- Ge(110) with a full layer of F, one on each top Ge atom, etch step (*Ge)(*GeF)2GeF + H(g) → (*GeF)2GeHF + *Ge• (H• breaking the Ge-Ge back bond), surface unit cell of 1.36 nm²: r²SCAN+rVV10 Ge-H distance of the newly formed bond in the product 1.52 Å